According to r2SCAN, the (10-10) surface plane of Y3AgAl3Ge2 (P-62m) (18.1 Å film) has an E_surf of 1.12 J/m2. According to LDA, the (001) surface plane of Ti3CuGa3 (C2/m) (13.4 Å film) (remark: doubtful: it includes the strain energy of another functional's geometry) has an E_surf of 2.13 J/m2.